Computed values

## reaction Ru(cymene)(tmm)* → Ru(tmm)* + cymene* on Ru(0001) precovered with 10.1 H per nm², 1.59 nm² cell, cymene: p-cymene, tmm: trimethylenemethane
r2SCAN+rVV10//rev-vdW-DF2 results
remark: the same calculation in rev-vdW-DF2 missed its lab check on clean surfaces' barriers; the search may have missed a lower arrangement of the layer; DFT didn't follow the whole path; the clean surface's value is doubtful
transition-state destabilization relative to the clean surface, both energies referenced to the gas (positive = less stable): 0.63 eV